Simulation summary

formula & theory & largest spin moment on one atom [μB] & experiment \\
\hline
wurtzite-derived manganese germanium nitride & SOGGA11 & 4.050 & ordered moment = 3.5 μB (for Mn, 298 K) \\